DFT results

Formula & Symmetry & Case & Functional & Calculated widest gap near the Fermi level [eV] & Calculated gap between filled and empty levels [eV] \\
\hline
Cd3ZnS4 & P-43m & neutral S vacancy, 32-atom cell & DFT (PBEsol) & 1.864 & 1.864 \\